Computed values

r²SCAN+rVV10 predicts that the reaction PhPO3H2 → C6H6O3P* + H* (by O-H scission; PhPO3H2 = phenylphosphonic acid) on amorphous Al₂O₃ surface with an OH density of 7.2 nm⁻² (1.11 nm² cell) (remark: one patch of a glass that a learned potential made; other bonds change too; the slab has a lower form) has a Bader charge of the reacting Al atom at the transition state of 2.60 e and a Bader charge of the reacting H atom at the transition state of 0.64 e.